[PBEsol] LiSbSe2, 2D slab, +1% in-plane biaxial strain: E(ε) − E(0) = 1.816 meV per atom, mean normal membrane stress (tension positive) = 1.501 N/m
[vdW-DF-C09] rhombohedral MgGeN2 (space group R-3m), +2% biaxial strain parallel to (0001), zero out-of-plane strain: E(ε) − E(0) = 12.53 meV per atom, average in-plane stress (tensile positive) = 9.716 GPa
[PET-OMat-S+D3(BJ) (machine-learned potential)] Bi3SbSTe5 (space group P1), +2.25% shear strain between [010] and [100]: E(ε) − E(0) = 0.991 meV per atom, shear stress component = 0.463 GPa
[PBE] orthorhombic Na3Ag2F5 (space group Immm), -1% [001] uniaxial strain: E(ε) − E(0) = 0.260 meV per atom, uniaxial stress (tension positive) = -0.458 GPa
[PBE] α-LiIO3, (0001) in-plane biaxial strain of +2%: E(ε) − E(0) = 2.652 meV per atom, average in-plane stress (tensile positive) = 1.821 GPa
[PBEsol] orthorhombic CaZn2Cu3 (space group Cmmm), -3% [100] uniaxial strain: E(ε) − E(0) = 4.757 meV per atom, uniaxial stress (tension positive) = -3.128 GPa
[GFN1-xTB (tight binding)] rhombohedral ordered Ga0.5Al0.5P (space group R3m), (11-20) in-plane biaxial strain of -1.5%: E(ε) − E(0) = 4.372 meV per atom, average in-plane stress (tensile positive) = -2.188 GPa
[PBEsol] rhombohedral In6WO12 (space group R-3), (0001) in-plane biaxial strain of +0.75%: E(ε) − E(0) = 0.831 meV per atom, average in-plane stress (tensile positive) = 1.829 GPa
[LDA] cubic WO3, +1.6% biaxial strain parallel to (110), zero out-of-plane strain: E(ε) − E(0) = 11.94 meV per atom, average in-plane stress (tensile positive) = 8.975 GPa
[r2SCAN] tetragonal MgTiCo6C2 (space group P4/mmm), +1% [100] uniaxial strain: E(ε) − E(0) = 1.160 meV per atom, uniaxial stress (tension positive) = 3.564 GPa
[PET-OMat-S (machine-learned potential)] CaMg14Nb (space group P-6m2), +1.6% biaxial strain in the (0001) plane: E(ε) − E(0) = 3.073 meV per atom, average in-plane stress (tensile positive) = 1.286 GPa
[PET-OMat-S (machine-learned potential)] rhombohedral TaCr3Si4 (space group R3), +3% [0001] uniaxial strain: E(ε) − E(0) = 9.618 meV per atom, uniaxial stress (tension positive) = 7.667 GPa